{"formula": "amorphous InGaZnO4 of low density (4.75 g/cm³)", "case": "H atom (neighbours Zn at 1.63 Å (which has 2 O), In at 1.97 Å (5 O); nearest O at 2.86 and 2.88 Å) at an O vacancy holding one H (charge 0; as H on metal; the missing O was bonded to 2 In and 1 Zn; nearest metals Zn at 1.7 Å, In at 2.3 Å, In at 2.4 Å, Ga at 3.2 Å and Ga at 3.7 Å)", "xc": "LAK on r2SCAN geometries", "remark": "a learned potential made the glass; this form is never the stable one in HSE06", "local s spin magnetization inside the PAW sphere [electrons]": 0.023}